PET-MAD-S 1.6+D3(BJ) (machine-learned potential) predicts that CsK₂InCl₆ in R3, No. 146 (ε_biax = +1% in the (0001) plane) has a volume per atom of 34 A^3/atom. r²SCAN-L gives Ba₃SSe₂ in Immm, No. 71 a volume per atom of 35 A^3/atom. HSE06 gives CdSnZn₂Te₄ in I-4, No. 82 a theoretical Eg^dir of 1.856 eV. GFN1-xTB (tight binding) gives Al3InP4 in Cm an excess enthalpy over a mechanical mixture of P63mc InP and P63mc AlP of -131.3 meV per atom. PET-OMat-S (machine-learned potential) predicts that TaVSiC3 in P3m1 (remark: without LO-TO splitting) has an ω_max(Γ) of 720 cm⁻¹. GGA-PBEsol predicts that Sc₂ZnSnO₆ in R3, No. 146 (+2% uniaxial deformation along [0001]) has a lowest optical phonon frequency at Γ (imaginary shown as negative) of 99.35 cm⁻¹, an orientationally averaged electronic relative permittivity εr,∞ of 4.753, a directionally averaged long-wavelength refractive index of 2.180 and a linear birefringence (e-ray index minus o-ray index) of -0.035. HSE06 predicts that CaLa2Te3 in P-3m1 (+1.8% shear strain between [0001] and [1-100]) has a theoretical bandgap energy of 0.0 eV. HSE06 predicts that TiV₄AlC₂ in P-6m2, No. 187 has a theoretical bandgap energy of 0.0 eV. PET-MAD-S 1.6 (machine-learned potential) predicts that AuAl₂S₃I in Cm, No. 8 has a ΔHf of -0.9 eV per atom. HSE06 gives CuGeAs₂ in I-42d, No. 122 a theoretical bandgap energy of 0.0 eV. LDA predicts that ScTiCu₄In₂ in P4/mmm, No. 123 has a density of states within about 0.2 eV of the Fermi energy of 0.322 states/eV per atom. r²SCAN gives Sn3Si2Ge in Imm2 (-1.5% biaxial strain in the (001) plane, other dimensions held) a lowest optical phonon frequency at Γ (imaginary shown as negative) of 62.20 cm⁻¹. PBEsol+DMFT gives V2Se3Te in P-6m2 (on the lattice of Mo2Se3Te) a largest paramagnetic-state d-shell local moment at long times of 0.890 μ_B, a largest unscreened (instantaneous) d-shell local moment of 2.073 μ_B and a quasiparticle mass renormalization of 1.740. GGA-PBEsol predicts that CdZn₂S₃ in P3m1, No. 156 has a theoretical Eg^dir of 1.411 eV. GGA-PBEsol gives Mg₄Cd₂TeSe₅ in P1, No. 1 a compression modulus of 46 GPa. GGA-PBEsol gives SrPd2Al3 in P6/mmm a volume per atom of 19 A^3/atom.